DFT results

Compound & System & Method & Remark & ¹⁷O quadrupolar coupling constant C_Q [MHz] \\
\hline
underdense amorphous InGaZnO$_4$ of density 5.24 g/cm³ & O atom (bonded to 2 In and 1 Ga; 2.95 Å from the defect) at interstitial H (charge -1; as a hydroxyl; nearest metals In at 2.6 Å, In at 2.6 Å, Ga at 2.7 Å, Ga at 2.8 Å and In at 2.8 Å) & LAK on r²SCAN geometries & such values missed their lab check; a learned potential made the glass; metals trap two of the electrons, and in HSE06 such forms are almost never as stable as charge +1 & 3.26 \\